Calculated properties

At the r2SCAN+rVV10 shifted to the HSE06 gap level, C₇H₁₂CuN₅S₃ in P2₁/m shows a direct absorption onset at α = 1 μm⁻¹ of 4.49 eV, a calculated E_onset − Eg of 0.09 eV, a direct absorption onset at α = 10 μm⁻¹ of 4.71 eV, an α at 589 nm (direct transitions only) of 0.00 per μm and an ideal solar cell efficiency η (thickness L = 0.5 μm, direct absorption) of 0.0 %.

According to r2SCAN+rVV10 shifted to the HSE06 gap, C₇H₉LiO₉S in P1̄ has a direct absorption onset at α = 1 μm⁻¹ of 3.29 eV, a calculated E_onset − Eg of 0.11 eV, a direct absorption onset at α = 10 μm⁻¹ of 4.10 eV, an α at 589 nm (direct transitions only) of 0.00 per μm and an ideal solar cell efficiency η (thickness L = 0.5 μm, direct absorption) of 1.7 %.

According to r2SCAN+rVV10 shifted to the HSE06 gap, C₃H₅N₅O₂ in C2/c has a direct absorption onset at α = 1 μm⁻¹ of 4.55 eV, a calculated E_onset − Eg of 0.00 eV, a direct absorption onset at α = 10 μm⁻¹ of 4.57 eV, an α at 589 nm (direct transitions only) of 0.00 per μm and an ideal solar cell efficiency η (thickness L = 0.5 μm, direct absorption) of 0.0 %.

According to r2SCAN shifted to the HSE06 gap, CrW₃O₁₂ in P1 has a direct absorption onset at α = 1 μm⁻¹ of 3.11 eV, a calculated E_onset − Eg of 0.12 eV, a direct absorption onset at α = 10 μm⁻¹ of 3.40 eV, an α at 589 nm (direct transitions only) of 0.00 per μm and an ideal solar cell efficiency η (thickness L = 0.5 μm, direct absorption) of 3.5 %.

According to r2SCAN shifted to the HSE06 gap, K2Zn(H2P2O7)2·2H2O in P-1 has a direct absorption onset at α = 1 μm⁻¹ of 7.88 eV, a calculated E_onset − Eg of 0.74 eV, a direct absorption onset at α = 10 μm⁻¹ of 9.03 eV, an α at 589 nm (direct transitions only) of 0.00 per μm and an ideal solar cell efficiency η (thickness L = 0.5 μm, direct absorption) of 0.0 %.

At the r2SCAN shifted to the HSE06 gap level, KSrY(BO3)2 in P21/m shows a direct absorption onset at α = 1 μm⁻¹ of 6.96 eV, a calculated E_onset − Eg of 1.27 eV, a direct absorption onset at α = 10 μm⁻¹ of 7.44 eV, an α at 589 nm (direct transitions only) of 0.00 per μm and an ideal solar cell efficiency η (thickness L = 0.5 μm, direct absorption) of 0.0 %.

According to r2SCAN shifted to the HSE06 gap, PbCdZnF6 in P-31c has a direct absorption onset at α = 1 μm⁻¹ of 5.66 eV, a calculated E_onset − Eg of 0.49 eV, a direct absorption onset at α = 10 μm⁻¹ of 6.01 eV, an α at 589 nm (direct transitions only) of 0.00 per μm and an ideal solar cell efficiency η (thickness L = 0.5 μm, direct absorption) of 0.0 %.

According to r2SCAN+rVV10 shifted to the HSE06 gap, RbLi₂NbS₄ in I4̄2m has a direct absorption onset at α = 1 μm⁻¹ of 3.07 eV, a calculated E_onset − Eg of 0.00 eV, a direct absorption onset at α = 10 μm⁻¹ of 3.32 eV, an α at 589 nm (direct transitions only) of 0.00 per μm and an ideal solar cell efficiency η (thickness L = 0.5 μm, direct absorption) of 3.8 %.

At the r2SCAN shifted to the HSE06 gap level, BaIn2F8 in C2/m shows a direct absorption onset at α = 1 μm⁻¹ of 6.30 eV, a calculated E_onset − Eg of 0.17 eV, a direct absorption onset at α = 10 μm⁻¹ of 7.24 eV, an α at 589 nm (direct transitions only) of 0.00 per μm and an ideal solar cell efficiency η (thickness L = 0.5 μm, direct absorption) of 0.0 %.

At the r2SCAN shifted to the HSE06 gap level, Ba₃Ho₂Cu₂PtO₁₀ in C2/m (remark: 4f levels left out) shows a direct absorption onset at α = 1 μm⁻¹ of 3.51 eV, a calculated E_onset − Eg of 0.05 eV, a direct absorption onset at α = 10 μm⁻¹ of 3.53 eV, an α at 589 nm (direct transitions only) of 0.00 per μm and an ideal solar cell efficiency η (thickness L = 0.5 μm, direct absorption) of 1.1 %.

According to r2SCAN+rVV10 shifted to the HSE06 gap, CmTe2O5Br in I4/mmm has a direct absorption onset at α = 1 μm⁻¹ of 3.68 eV, a calculated E_onset − Eg of 0.07 eV, a direct absorption onset at α = 10 μm⁻¹ of 4.03 eV, an α at 589 nm (direct transitions only) of 0.00 per μm and an ideal solar cell efficiency η (thickness L = 0.5 μm, direct absorption) of 0.6 %.

According to r2SCAN+rVV10 shifted to the HSE06 gap, AlNbCl₈ in Cmcm has a direct absorption onset at α = 1 μm⁻¹ of 3.43 eV, a calculated E_onset − Eg of 0.17 eV, a direct absorption onset at α = 10 μm⁻¹ of 3.72 eV, an α at 589 nm (direct transitions only) of 0.00 per μm and an ideal solar cell efficiency η (thickness L = 0.5 μm, direct absorption) of 1.7 %.

At the r2SCAN+U shifted to the HSE06 gap level, Ni₂GaO₂(BO₃) ludwigite shows a direct absorption onset at α = 1 μm⁻¹ of 5.14 eV, a calculated E_onset − Eg of 0.45 eV, a direct absorption onset at α = 10 μm⁻¹ of 5.62 eV, an α at 589 nm (direct transitions only) of 0.00 per μm and an ideal solar cell efficiency η (thickness L = 0.5 μm, direct absorption) of 0.0 %.

According to r2SCAN shifted to the HSE06 gap, NaPdAlF6 in P-31c has a direct absorption onset at α = 1 μm⁻¹ of 4.66 eV, a calculated E_onset − Eg of 0.46 eV, a direct absorption onset at α = 10 μm⁻¹ of 6.42 eV, an α at 589 nm (direct transitions only) of 0.00 per μm and an ideal solar cell efficiency η (thickness L = 0.5 μm, direct absorption) of 0.0 %.

According to r2SCAN shifted to the HSE06 gap, Rb₂KSnF₈ in P2/m has a direct absorption onset at α = 1 μm⁻¹ of 4.38 eV, a calculated E_onset − Eg of 0.28 eV, a direct absorption onset at α = 10 μm⁻¹ of 5.34 eV, an α at 589 nm (direct transitions only) of 0.00 per μm and an ideal solar cell efficiency η (thickness L = 0.5 μm, direct absorption) of 0.0 %.

At the r2SCAN+rVV10 shifted to the HSE06 gap level, C₁₄H₁₄Cl₂CoN₄ in P2₁ shows a direct absorption onset at α = 1 μm⁻¹ of 4.42 eV, a calculated E_onset − Eg of 0.05 eV, a direct absorption onset at α = 10 μm⁻¹ of 6.02 eV, an α at 589 nm (direct transitions only) of 0.00 per μm and an ideal solar cell efficiency η (thickness L = 0.5 μm, direct absorption) of 0.0 %.

At the r2SCAN+rVV10 shifted to the HSE06 gap level, C₆H₈O₃ in P2₁/c shows a direct absorption onset at α = 1 μm⁻¹ of 5.49 eV, a calculated E_onset − Eg of 0.22 eV, a direct absorption onset at α = 10 μm⁻¹ of 7.15 eV, an α at 589 nm (direct transitions only) of 0.00 per μm and an ideal solar cell efficiency η (thickness L = 0.5 μm, direct absorption) of 0.0 %.

At the r2SCAN shifted to the HSE06 gap level, NaMnO4 in P21/c shows a direct absorption onset at α = 1 μm⁻¹ of 3.20 eV, a calculated E_onset − Eg of 0.02 eV, a direct absorption onset at α = 10 μm⁻¹ of 3.30 eV, an α at 589 nm (direct transitions only) of 0.00 per μm and an ideal solar cell efficiency η (thickness L = 0.5 μm, direct absorption) of 2.8 %.

At the r2SCAN shifted to the HSE06 gap level, MgPoO3 in Pnma shows a direct absorption onset at α = 1 μm⁻¹ of 4.30 eV, a calculated E_onset − Eg of 0.08 eV, a direct absorption onset at α = 10 μm⁻¹ of 4.56 eV, an α at 589 nm (direct transitions only) of 0.00 per μm and an ideal solar cell efficiency η (thickness L = 0.5 μm, direct absorption) of 0.0 %.

According to r2SCAN shifted to the HSE06 gap, barite-type strontium sulfate has a direct absorption onset at α = 1 μm⁻¹ of 8.87 eV, a calculated E_onset − Eg of 0.78 eV, a direct absorption onset at α = 10 μm⁻¹ of 9.29 eV, an α at 589 nm (direct transitions only) of 0.00 per μm and an ideal solar cell efficiency η (thickness L = 0.5 μm, direct absorption) of 0.0 %.

At the r2SCAN+U+rVV10 shifted to the HSE06 gap level, Co(PF6)2 in P-1 shows a direct absorption onset at α = 1 μm⁻¹ of 6.62 eV, a calculated E_onset − Eg of 1.28 eV, a direct absorption onset at α = 10 μm⁻¹ of 9.03 eV, an α at 589 nm (direct transitions only) of 0.00 per μm and an ideal solar cell efficiency η (thickness L = 0.5 μm, direct absorption) of 0.0 %.

At the r2SCAN shifted to the HSE06 gap level, Tl2PaTaO8 in Cmmm shows a direct absorption onset at α = 1 μm⁻¹ of 3.71 eV, a calculated E_onset − Eg of 0.66 eV, a direct absorption onset at α = 10 μm⁻¹ of 4.44 eV, an α at 589 nm (direct transitions only) of 0.00 per μm and an ideal solar cell efficiency η (thickness L = 0.5 μm, direct absorption) of 0.9 %.

At the r2SCAN+rVV10 shifted to the HSE06 gap level, TiP₂O₆F₂ in P3̄ shows a direct absorption onset at α = 1 μm⁻¹ of 5.05 eV, a calculated E_onset − Eg of 0.07 eV, a direct absorption onset at α = 10 μm⁻¹ of 5.11 eV, an α at 589 nm (direct transitions only) of 0.00 per μm and an ideal solar cell efficiency η (thickness L = 0.5 μm, direct absorption) of 0.0 %.

According to r2SCAN shifted to the HSE06 gap+SOC, RbTl2Br3 in Immm has a direct absorption onset at α = 1 μm⁻¹ of 3.34 eV, a calculated E_onset − Eg of 0.01 eV, a direct absorption onset at α = 10 μm⁻¹ of 3.65 eV, an α at 589 nm (direct transitions only) of 0.00 per μm and an ideal solar cell efficiency η (thickness L = 0.5 μm, direct absorption) of 2.0 %.